Q: What does r²SCAN give for a neutral nitrogen monovacancy (next to 1 Al and 5 Sc) in monoclinic Sc4In3AlN8 in Pm, no. 6 (vs. pure elements, 32 atoms/cell)?
A: The defect formation energy is 4.5 eV.

Task: estimate the rVV10 result for a sheet of PtV2S6 in C2/m (2 layers).
Answer: cleavage energy 0.5 J/m²

Q: What does optB88-vdW give for a (100)-oriented monoclinic Ba2Cu2Cd2S5 surface in C2/m, no. 12 (d_slab = 19.9 Å)?
A: The ionization potential is 3.8 eV.

Task: estimate the HSE06 result for a (100)-oriented tetragonal BaPt4In6 surface in I-42m, no. 121 (d_slab = 10.6 Å).
Answer: density of states within about 0.2 eV of the Fermi level 0.441 states/eV per atom

Q: What does PBEsol give for neutral aluminum on the platinum site in rhombohedral Ba2Pt6AlP in R-3m, no. 166 (vs. pure elements, 30 atoms/cell)?
A: The defect formation energy is 0.2 eV.

Task: estimate the PBEsol result for a (10-11)-oriented rhombohedral Co2Pd3 surface in R-3m, no. 166 (d_slab = 9.2 Å).
Answer: net moment 0.9 μB per atom

Q: What does r2SCAN+SOC give for orthorhombic Pt5Sn in Cmmm, no. 65?
A: The energy of formation is -0.2 eV per atom.

Q: What does DSH give for CdBe2S3 in Cc?
A: The calculated band gap is 4.4 eV.

Q: What does LDA give for the (100) surface of MgSc2Pt2 in P4/mbm (14.9 Å film)?
A: The work function is 3.8 eV.

Task: estimate the MS0 result for a (110)-oriented tetragonal Ti2CrAg surface in P4/mmm, no. 123 (d_slab = 6.4 Å).
Answer: calculated band gap 0.0 eV

Q: What does HSE06 give for a neutral N vacancy (site 2 of 4) in In3N2P in P3m1 (36-atom cell)?
A: The density of states within about 0.4 eV of the Fermi level is 0.115 states/eV per atom.

Q: What does HSEsol give for the (010) surface of Ca2VO4 in Pbam (13.7 Å film)?
A: The calculated band gap is 3.1 eV.

Q: What does r2SCAN+D3(BJ) give for a free-standing 2D crystal of hexagonal SnAsSe3 in P63mc, no. 186 (1-layer slab)?
A: The density of states within about 0.2 eV of the Fermi level is 0.485 states/eV per atom.

Task: estimate the AM05 result for H substituting for O (4-fold site) in orthorhombic LaYO3 in Pnma (1 in 24) (remark: doubtful: it includes the strain energy of another functional's geometry).
Answer: substitution energy 6.0 eV

Task: estimate the DD-r2SCANH result for tetragonal Rb2MgMnF6 in P4/mmm, no. 123 (remark: not the ground state).
Answer: calculated widest gap near the Fermi level 8.506 eV, calculated gap between filled and empty levels 8.506 eV and largest spin moment on one atom 4.692 μB

Q: What does PBEsol give for the (11-20) surface of SrHgSn in P63mc (7.4 Å film)?
A: The work function is 3.7 eV.